DFT results

- 2H-SiC: DFT (r2SCAN) thermal-expansion term (dE_g/dT)_TE at 300 K -0.01 meV/K, lattice expansion contribution to the zero-point renormalization of the band gap 6 meV, lattice-expansion term of the band-gap renormalisation at 300 K 5 meV
- Cu2CdSiSe4 (space group Pmn21): DFT (r2SCAN) electron-phonon contribution to the band gap temperature coefficient at 300 K (fixed lattice) -0.10 meV/K, zero-point vibrational correction to the bandgap without lattice expansion -37 meV, fixed-lattice el-ph ΔEg(300 K) including ZPR -55 meV
- Zn3V2O8 (space group C2/c): DFT (r2SCAN) temperature coefficient of the band gap at 300 K -0.70 meV/K, zero-point renormalization of the band gap -505 meV, band-gap renormalisation ΔEg at T = 300 K -626 meV, change in band gap from 0 to 300 K -121 meV, mean ε∞ 4.10
- chalcopyrite InCuS₂: DFT (r2SCAN) temperature coefficient of the band gap at 300 K -0.13 meV/K, zero-point renormalization of the band gap -57 meV, band-gap renormalisation ΔEg at T = 300 K -75 meV, change in band gap from 0 to 300 K -18 meV, mean ε∞ 9.20 [measured: electronic permittivity = 6.3 (298 K, from refractive index squared)]